Task: estimate the HSE06 on r2SCAN geometries result for a Ga atom (bonded to 4 O at 1.81 to 1.91 Å) (the lower in coupling of 2 such) in amorphous In-Ga-Zn oxide (In:Ga:Zn = 1:3:2) (defect-free, quenched sample 5) (remark: such values missed their lab check; a learned potential made the glass).
Answer: ⁷¹Ga C_Q -21.7 MHz

Task: estimate the LAK on r2SCAN geometries result for a Ga atom (bonded to 4 O; 3.27 Å from the defect) at an O vacancy holding one H (charge +1; as H on metal; the missing O was bonded to 1 In, 2 Ga and 1 Zn; nearest metals Ga at 1.7 Å, In at 2.5 Å, Ga at 2.6 Å, Zn at 2.7 Å and Ga at 3.4 Å) in InGaZnO4 (amorphous, low density, 5.53 g/cm³) (remark: such values missed their lab check; a learned potential made the glass).
Answer: ⁷¹Ga C_Q -16.2 MHz

Task: estimate the DFT-r2SCAN result for a Ga atom (bonded to 4 O at 1.82 to 1.90 Å) in amorphous Ga-Zn oxide (Ga:Zn = 5:1) (defect-free, quenched sample 2) (remark: such values missed their lab check; a learned potential made the glass).
Answer: ⁷¹Ga C_Q -23.0 MHz and quadrupolar asymmetry parameter ηQ 0.87

Q: What does HSE06 on r2SCAN geometries give for a Ga atom (bonded to 4 O; 3.54 Å from the defect) at an O vacancy holding one H (charge +1; as H on metal; the missing O was bonded to 3 Ga; nearest metals Ga at 1.7 Å, Ga at 2.7 Å, Zn at 3.2 Å, Ga at 3.3 Å and Zn at 3.5 Å) in a-In–Ga–Zn–O with cation ratio In:Ga:Zn = 1:2:1 (remark: such values missed their lab check; a learned potential made the glass)?
A: The ⁷¹Ga C_Q is -22.8 MHz.

Q: What does HSE06 on r2SCAN geometries give for a Ga atom (bonded to 4 O and 1 H; to 4 O without the defect; 1.86 Å from the defect) at interstitial H (charge -1; as H on metal; nearest metals Ga at 1.5 Å, Ga at 1.9 Å, Ga at 2.9 Å, Ga at 3.2 Å and Ga at 3.3 Å) in Ga2O3 (amorphous) (remark: such values missed their lab check; a learned potential made the glass; usually not the lowest form at this charge)?
A: The ⁷¹Ga C_Q is -32.0 MHz.

Q: What does DFT-r2SCAN give for a Ga atom (bonded to 4 O at 1.82 to 1.87 Å) in amorphous In-Ga-Zn oxide (In:Ga:Zn = 2:2:1) (defect-free, quenched sample 2) (remark: such values missed their lab check; a learned potential made the glass)?
A: The ⁷¹Ga C_Q is -15.0 MHz and the quadrupolar asymmetry parameter ηQ is 0.76.

Q: What does DFT-r2SCAN give for a Ga atom (with a share of the trapped electrons; neighbours O at 1.86, 1.88 and 1.95 Å; nearest metal Zn at 2.34 Å; 2.62 Å from the defect) at interstitial H (charge -1; as a hydroxyl; nearest metals Zn at 2.3 Å, Zn at 2.4 Å, Ga at 2.5 Å, Ga at 2.6 Å and In at 2.6 Å) in a-In–Ga–Zn–O with cation ratio In:Ga:Zn = 3:1:1 (remark: such values missed their lab check; a learned potential made the glass; it may ionize in a larger cell; metals trap two of the electrons, and in HSE06 such forms are almost never as stable as charge +1)?
A: The ⁷¹Ga C_Q is -25.8 MHz and the quadrupolar asymmetry parameter ηQ is 0.81.

Task: estimate the DFT-r2SCAN result for a Ga atom (bonded to 5 O at 1.84 to 2.14 Å) in amorphous Ga-Zn oxide (Ga:Zn = 1:1) (defect-free, quenched sample 2) (remark: such values missed their lab check; a learned potential made the glass).
Answer: ⁷¹Ga C_Q -13.3 MHz and quadrupolar asymmetry parameter ηQ 0.83

Task: estimate the HSE06 on r2SCAN geometries result for a Ga atom (bonded to 4 O; 3.18 Å from the defect) at an O vacancy holding two H (charge 0; as two H on metals; the missing O was bonded to 1 In and 3 Zn; nearest metals Zn at 1.9 Å, Zn at 2.1 Å, Zn at 2.3 Å, In at 2.6 Å and Zn at 3.1 Å) in a-In–Ga–Zn–O with cation ratio In:Ga:Zn = 1:1:4 (remark: such values missed their lab check; a learned potential made the glass).
Answer: ⁷¹Ga C_Q 11.9 MHz

Q: What does DFT-r2SCAN give for a Ga atom (bonded to 4 O; 3.53 Å from the defect) at interstitial H (charge -1; as a hydroxyl; nearest metals Zn at 2.6 Å, Zn at 2.6 Å, Ga at 2.6 Å, Ga at 2.6 Å and In at 2.9 Å) in a-In–Ga–Zn–O with cation ratio In:Ga:Zn = 1:1:2 (remark: such values missed their lab check; a learned potential made the glass; metals trap two of the electrons, and in HSE06 such forms are almost never as stable as charge +1; includes a lasting rearrangement of the glass)?
A: The ⁷¹Ga C_Q is -7.0 MHz and the quadrupolar asymmetry parameter ηQ is 0.83.

Q: What does LAK on r2SCAN geometries give for a Ga atom (bonded to 4 O at 1.80 to 1.87 Å) in amorphous In-Ga mixed oxide with a molar In-to-Ga ratio of 1:5 (defect-free, melt-quenched sample 2) (remark: such values missed their lab check; a learned potential made the glass)?
A: The ⁷¹Ga C_Q is 17.8 MHz.

Task: estimate the LAK on r2SCAN geometries result for a Ga atom (bonded to 4 O; 3.41 Å from the defect) at an O vacancy holding one H (charge +1; as H on metal; the missing O was bonded to 2 In and 1 Ga; nearest metals Ga at 1.8 Å, In at 2.2 Å, In at 2.4 Å, Ga at 3.4 Å and Zn at 3.5 Å) in a-In–Ga–Zn–O with cation ratio In:Ga:Zn = 3:1:2 (remark: such values missed their lab check; a learned potential made the glass).
Answer: ⁷¹Ga C_Q -18.2 MHz

Task: estimate the DFT-r2SCAN result for a Ga atom (bonded to 5 O at 1.86 to 2.13 Å) (the higher in coupling of 2 such) in a-In–Ga–Zn–O with cation ratio In:Ga:Zn = 4:1:1 (defect-free, melt-quenched sample 4) (remark: such values missed their lab check; a learned potential made the glass; the sign means little, as η is near 1).
Answer: ⁷¹Ga C_Q 9.1 MHz and quadrupolar asymmetry parameter ηQ 0.91